Computed values

With r²SCAN+rVV10, we obtain for a (11$\bar{2}$0) slab of delafossite CoPtO$_2$ (7.0 Å film) a WF of 4.57 eV. With DFT (LDA), we obtain for a (10$\bar{1}$0) slab of L11 CuPt in #166 (3.9 Å film) (remark: doubtful: it includes the strain energy of another functional's geometry) a surface energy σ of 2.56 J m-2. With DFT-PBEsol, we obtain for a neutral Ge-on-Cd antisite in CdCr$_6$Ge in #200 (32-atom cell, from the pure elements) a defect formation enthalpy ΔH$_f$ of -2.78 eV. Calculations on zinc-blende InSb in #216 with DFT-PBEsol (remark: doubtful) yield a C$_{11}$ of 56.35 GPa and a C$_{12}$ of 35.77 GPa. Experiment gives it a C11 of 66.52 GPa and a C12 of 36.45 GPa (zincblende).